First-principles data

AgAsAuMnTe<sub>4</sub> in I-4, tetragonal; LDA; mean density of states in a window of roughly ±0.2 eV centred on E<sub>F</sub> 0.295 states/eV per atom; spin polarization ratio near the Fermi energy 72.60 %; largest local spin magnetic moment μ<sub>spin</sub> 3.837 μB